DFT results

hybrid DFT (HSE06) predicts that Ag3AuSe2(10-10) surface (No. 155) (4.2 Å film) (remark: doubtful: it includes the strain energy of another functional's geometry) has a surface energy of 0.14 J m-2.
OFR2 predicts that Ti4FeNi(101) surface (No. 123) (11.3 Å film) has a density of states N(E) averaged over approximately E_F ± 0.2 eV of 1.039 states/eV per atom.
hybrid DFT (HSE06) gives Ba2SrCaTe4 (No. 10) a calculated largest E_g near the Fermi energy of 2.273 eV and a calculated energy of the lowest unoccupied state relative to the highest occupied state of 2.273 eV.
DFT (r2SCAN) gives a neutral Al(Y) center in Y3AlO (No. 221) (40-atom cell) a density of states N(E) averaged over approximately E_F ± 0.4 eV of 0.559 states/eV per atom.
DFT (r2SCAN) predicts that RbKCl2(110) surface (No. 225) (8.1 Å film) has an ionization potential (IP) of 5.76 eV.
DFT (r2SCAN) gives BaSnS3 (C2/m) a strong-absorption onset (α = 10 μm⁻¹) of 3.037 eV, a reflectance R at λ = 589 nm of 18.81 %, a n at 589 nm of 2.532, an Im(ñ) at 589 nm of 0.000, a n at 193 nm of 2.364 and an Im(ñ) at 193 nm of 1.666.
DFT (PBEsol) gives Fe3Co4Pt2Ni (No. 99) a density of states N(E) averaged over approximately E_F ± 0.4 eV of 0.953 states/eV per atom, a spin polarization near the Fermi level of -55.68 % and a maximum atom-resolved spin moment of 2.795 Bohr magnetons.
DFT (r2SCAN) gives CuSn2GaO4(100) surface (No. 12) (16.9 Å film) a calculated E_g of 1.27 eV.
DFT (PBEsol) gives a Hg(In) center (11-fold site) in ScAuIn5 (No. 123) (1 in 20) (remark: doubtful) an energy of substitution of -0.23 eV.
DFT (r2SCAN) gives a Rh(Ru) center in Na4RuH6 (No. 167) (1 in 4) an energy of substitution of 0.66 eV.
DFT (LDA) predicts that a (111) thin film of Mn3Sb (about 9 Å thick, with Fe for the outermost Mn) has a magnetic moment per atom of 1.52 μ_B/atom.
PBEsol+DMFT gives NbFeS5 (No. 11) a calculated E_g of 0.00 eV.